{"formula": "LiSr3Be3(BO3)3F4", "sg": "R3m", "xc": "r²SCAN", "formation energy [eV per atom]": -3.2}
{"formula": "HgPtCl6", "sg": "#15", "xc": "r2SCAN+rVV10", "formation energy [eV per atom]": -0.7}
{"formula": "ScRhAl", "sg": "P-62m", "xc": "r²SCAN", "formation energy [eV per atom]": -0.9}
{"formula": "SrRhCuZn", "sg": "R3m", "xc": "r²SCAN", "formation energy [eV per atom]": -0.3}
{"formula": "Sc2Co3Ga4", "sg": "#69", "xc": "r²SCAN", "formation energy [eV per atom]": -0.4}
{"formula": "TlHgNpBr6", "sg": "#149", "xc": "r2SCAN+rVV10", "formation energy [eV per atom]": -1.1}
{"formula": "Li2Mn2As2H", "sg": "#139", "xc": "r²SCAN", "formation energy [eV per atom]": -0.5}
{"formula": "Sc5Fe2Te2", "sg": "#63", "xc": "r²SCAN", "formation energy [eV per atom]": -0.6}
{"formula": "Ba6Bi2Al12O27", "sg": "#146", "xc": "r²SCAN", "formation energy [eV per atom]": -3.1}
{"formula": "Ca2Pt2Au", "sg": "#15", "xc": "r²SCAN", "formation energy [eV per atom]": -0.9}
{"formula": "TaCoGa2", "sg": "P4/mmm", "xc": "r²SCAN", "formation energy [eV per atom]": -0.2}
{"formula": "Na2YHgF8", "sg": "P-1", "xc": "r²SCAN", "formation energy [eV per atom]": -2.9}
{"formula": "KHC3O2", "sg": "P21/c", "xc": "r²SCAN", "formation energy [eV per atom]": -0.8}
{"formula": "TaNb5Sn2", "sg": "#115", "xc": "r²SCAN", "formation energy [eV per atom]": -0.2}
{"formula": "Ba3ZnTe2O9", "sg": "#164", "xc": "r²SCAN", "formation energy [eV per atom]": -2.1}
{"formula": "K4U3O10", "sg": "#65", "xc": "r2SCAN+U", "formation energy [eV per atom]": -3.0}